## TiNbPt6 [P4/mmm]
r2SCAN results
states at the Fermi level per eV per atom of its element (Ti 3d): 1.87
states at the Fermi level per eV per atom of its element (Nb 4d): 1.94
states at the Fermi level per eV per atom of its element (Pt 5d): 0.29

## ScHfPtCu [F-43m]
r2SCAN results
states at the Fermi level per eV per atom of its element (Sc 3d): 0.68
states at the Fermi level per eV per atom of its element (Hf 5d): 1.03
states at the Fermi level per eV per atom of its element (Pt 5d): 0.21
states at the Fermi level per eV per atom of its element (Cu 3d): 0.13

## BaBiO3 (barium bismuthate) [Imma]
r2SCAN results
states at the Fermi level per eV per atom of its element (Ba 5d): 0.008
states at the Fermi level per eV per atom of its element (Bi 6s): 0.23
states at the Fermi level per eV per atom of its element (Bi 6p): 0.055
states at the Fermi level per eV per atom of its element (O 2p): 0.18

## Li4Ba3Bi4 [Immm]
r²SCAN+rVV10 results
states at the Fermi level per eV per atom of its element (Ba 5d): 0.11
states at the Fermi level per eV per atom of its element (Bi 6s): 0.007
states at the Fermi level per eV per atom of its element (Bi 6p): 0.27

## Sr6P3F [Cmc2_1]
r²SCAN+rVV10 results
states at the Fermi level per eV per atom of its element (Sr 4d): 0.34
states at the Fermi level per eV per atom of its element (P 3p): 0.13
states at the Fermi level per eV per atom of its element (F 2p): 0.029

## ordered Hf0.5Ti0.5Sb0.5As0.5 [P6_3mc]
r2SCAN results
states at the Fermi level per eV per atom of its element (Hf 5d): 0.38
states at the Fermi level per eV per atom of its element (Ti 3d): 0.76
states at the Fermi level per eV per atom of its element (Sb 5s): 0.005
states at the Fermi level per eV per atom of its element (Sb 5p): 0.040
states at the Fermi level per eV per atom of its element (As 4s): 0.001
states at the Fermi level per eV per atom of its element (As 4p): 0.024

## TiVCAs [P-6m2]
r2SCAN results
states at the Fermi level per eV per atom of its element (Ti 3d): 0.46
states at the Fermi level per eV per atom of its element (V 3d): 0.62
states at the Fermi level per eV per atom of its element (C 2p): 0.042
states at the Fermi level per eV per atom of its element (As 4s): 0.011
states at the Fermi level per eV per atom of its element (As 4p): 0.17

## Ti4Co2In5 [P2/m]
r2SCAN results
states at the Fermi level per eV per atom of its element (Ti 3d): 0.67
states at the Fermi level per eV per atom of its element (Co 3d): 0.30
states at the Fermi level per eV per atom of its element (In 5s): 0.019
states at the Fermi level per eV per atom of its element (In 5p): 0.15

## Ba3Au8 [Immm]
r2SCAN results
states at the Fermi level per eV per atom of its element (Ba 5d): 0.34
states at the Fermi level per eV per atom of its element (Au 5d): 0.051

## Sc2ZrZn3 [P4/mmm]
r2SCAN results
states at the Fermi level per eV per atom of its element (Sc 3d): 1.05
states at the Fermi level per eV per atom of its element (Zr 4d): 1.01
states at the Fermi level per eV per atom of its element (Zn 3d): 0.015

## Y3NbFe8 [R3m]
r2SCAN results
states at the Fermi level per eV per atom of its element (Y 4d): 0.17
states at the Fermi level per eV per atom of its element (Nb 4d): 0.45
states at the Fermi level per eV per atom of its element (Fe 3d): 0.20

## V2MoRu [P4/mmm]
r2SCAN results
states at the Fermi level per eV per atom of its element (V 3d): 0.43
states at the Fermi level per eV per atom of its element (Mo 4d): 0.19
states at the Fermi level per eV per atom of its element (Ru 4d): 0.21

## Sc3Zn2In3 [P-62m]
r2SCAN results
states at the Fermi level per eV per atom of its element (Sc 3d): 1.14
states at the Fermi level per eV per atom of its element (Zn 3d): 0.020
states at the Fermi level per eV per atom of its element (In 5s): 0.022
states at the Fermi level per eV per atom of its element (In 5p): 0.25

## FePdPt [C2/c]
r2SCAN results
states at the Fermi level per eV per atom of its element (Fe 3d): 0.56
states at the Fermi level per eV per atom of its element (Pd 4d): 0.30
states at the Fermi level per eV per atom of its element (Pt 5d): 0.38

## Zr8Bi [I4/mmm]
r2SCAN results
states at the Fermi level per eV per atom of its element (Zr 4d): 1.07
states at the Fermi level per eV per atom of its element (Bi 6s): 0.038
states at the Fermi level per eV per atom of its element (Bi 6p): 0.25

## Ca2Zn5Ge [Cmcm]
r2SCAN results
states at the Fermi level per eV per atom of its element (Ca 3d): 0.64
states at the Fermi level per eV per atom of its element (Zn 3d): 0.011
states at the Fermi level per eV per atom of its element (Ge 4s): 0.022
states at the Fermi level per eV per atom of its element (Ge 4p): 0.71